Computed values

wurtzite AlN (P63mc, hexagonal), N–Y complex (N(i)–Y(Al)), q = +1, S = 1, approximate C1 symmetry
functional: DFT-HSE06
net unpaired spin on all aluminum atoms combined: 0.12 electrons
net unpaired spin on all nitrogen atoms combined: 1.83 electrons
net unpaired spin on all yttrium atoms combined: 0.05 electrons

clean NiSi(010) surface (indexed in Pnma with b as the shortest axis), Hf atom (bonded to 4 N, and to Si and Ni of the surface) of intact adsorbed Hf(NMe2)4, adsorbate coverage of 0.44 per nm²
functional: r²SCAN ΔSCF on r²SCAN+rVV10 geometries
remark: not checked against measurements; the thin slab distorts; the surface is metastable, as it has a lower form; partly dissociated, with a bond stretched by over 18%; less sure for a transition metal in a compound
ΔBE Hf 4f7/2 + φ (ref. Hf bonded to 4 N in gaseous Hf(NMe2)4, φ of the adsorbate-free surface): 0.43 eV
initial-state part of the Hf 4f7/2 shift (relative to Hf bonded to 4 N in gaseous Hf(NMe2)4, after adding the adsorbate-free surface's work function): 2.72 eV
final-state (screening) part of the Hf 4f7/2 shift (relative to Hf bonded to 4 N in gaseous Hf(NMe2)4, after adding the adsorbate-free surface's work function): -2.29 eV

amorphous Al2O3 with 7.2 OH per nm², N atom (bonded to 2 C and Ta; one of 3 alike) of intact adsorbed Ta(NtBu)(NEt2)3, coverage 0.45 per nm²
functional: r²SCAN+rVV10
remark: one small patch, and a learned potential made the glass; the surface is metastable, as it has a lower form; at best metastable, as a reacted form is lower
internuclear distance of the nitrogen-carbon bond: 1.46 Å
internuclear distance of the nitrogen-tantalum bond: 2.01 Å
height h above the top non-H atom of the adsorbate-free slab: 4.1 Å

wurtzite GaN (P63mc, hexagonal), Ga–P complex (Ga(i)–P(N)), total spin moment of 0 μB in the +3 charge state and 1 μB in the +2 charge state, with a metastable structure in the +2 charge state
functional: DFT-r2SCAN
remark: one charge is never the lowest (negative U); such energies were too low in their lab check
vertical excitation energy from the defect level to the CBM, initial charge state +2: 1.40 eV
classical (Franck-Condon) emission energy for radiative hole capture at charge +2: 0.96 eV